L21-AlNi₂Ti; LDA (VWN); density of states within about 0.2 eV of the Fermi level: 0.854 states/eV per atom; mean Fermi velocity: 3.080 10⁵ m/s